Calculated properties

| Compound | Case | Method | Remark | Solution energy (from the free gas, negative if bound) [eV] | Zero-point correction to the solution energy [eV] |
|---|---|---|---|---|---|
| amorphous HfO2 | one Kr atom, at one cell's lowest site, centred 0.72 Å from the nearest atom of the undisturbed glass, closest contact Kr to O 2.62 Å | r2SCAN+rVV10 | not checked against measurements; a learned potential made the glass; bonds of the glass change | 2.06 | 0.02 |